compound & space group & case & theory & calculated energy gap [eV] & lab value \\
\hline
Y$_2$MnZrS$_6$ & R3 & (10$\bar{1}$0) plane strained biaxially by -1.6% & HSE06 & 2.50 & - \\
MgPbZn$_4$Te$_6$ & P3m1 & - & HSE06 & 1.36 & - \\
tetragonal zircon bismuth vanadium tetraoxide & I4$_1$/amd & - & DSH & 4.55 & - \\
Ta11Cr & Cmmm & +2.4% biaxial strain in the (001) plane & r2SCAN & 0.00 & - \\
InGaAlP$_3$ & P3m1 & fixed InGaAlAs$_3$ cell & SCAN & 0.90 & - \\
In4NPAs2 & P3m1 & - & TASK & 0.00 & - \\
Ga2InB2As5 & Imm2 & - & HSE06 & 0.66 & - \\
Ba4Ta2O9 & P63/m & at 12 GPa & WC & 4.11 & - \\
Sr$_2$IrO$_4$ (distrontium iridium tetroxide) & P4/mmm & (100) plane strained biaxially by -2% & HSE06 & 1.87 & unstrained Sr2IrO4 (I41/acd): band gap = 0.62 eV (charge gap) \\
YW4Cu3O12 & Im-3 & - & r2SCAN & 0.00 & - \\
La$_2$TiZnAs$_2$O$_2$ & P$\bar{4}$m2 & uniaxial [100] strain of +1.5% & AM05 & 0.00 & - \\
SrMg$_2$Hg$_2$ & I4/mmm & (100) plane strained biaxially by +1.6% & HSE06 & 0.00 & - \\